| Compound | Functional | Remark | Distance to the nearest Ir atom (at the easiest hop's saddle) [Å] | Height above the clean surface's outermost atom (at the easiest hop's saddle) [Å] | Bader charge (at the easiest hop's saddle) [e] | Magnitude of its Hirshfeld spin moment (at the easiest hop's saddle) [μB] |
|---|---|---|---|---|---|---|
| a single Ir adatom on Ir(111) with In in a quarter of its top layer | r2SCAN+rVV10 | the added element's arrangement is assumed | 2.33 | 1.39 | -0.31 | 0.76 |